Calculations on the reaction Ru(dmbd)(CO)3 → Ru(dmbd)(CO)2* + CO* (Ru(dmbd)(CO)3 = tricarbonyl(2,3-dimethylbutadiene)ruthenium) at a full inhibitor layer of (dimethylamino)trimethylsilane (bound by SiMe3(NMe2) → SiC5H14N* + ½ H2; 1.9 per nm²), less one molecule per cell, on clean Ru(0001) surface (surface cell area 1.57 nm²) with optB88-vdW//r²SCAN+rVV10 (remark: not checked against measurements) yield a reaction energy (from the separated reactants to the adsorbed products) of -3.87 eV.
With optB88-vdW//rev-vdW-DF2, we obtain for the dissociation of adsorbed MoO2F2 into adsorbed MoO2F and F on Mo(111) (remark: this method puts whole depositions too far uphill) a reaction energy (each species adsorbed separately) of -0.38 eV.